Computed values

Crystal, Space group, System, Theory, Spin polarization around the Fermi energy [%], Largest atomic spin magnetic moment [μB]
EuIn4, C2/m, -, DFT-PBEsol, 35.30, 6.885
tetragonal GaScY, "P4/nmm, no. 129", "point defect Sm(Y), site fraction 1/8", DFT-PBEsol, 28.69, 5.664